DFT results

crystal	space group	case	method	remark	chlorine-35 hyperfine interaction principal value closest to zero [MHz]	chlorine-35 hyperfine interaction principal value of second-largest magnitude [MHz]	largest-magnitude principal value of the ³⁵Cl hyperfine tensor [MHz]
diamond cubic Si	Fd-3m	Cl on Si's site, charge +2, spin 1/2, about C2v symmetry, nucleus: Cl with 2 Si at 2.39 to 2.47 Å, part of the defect, 2.97 Å from the atom with the most spin	HSE06 hybrid DFT	the isotropic part lacks core polarization; in a test radical the isotropic part was over 25% off the all-electron value	252	254	254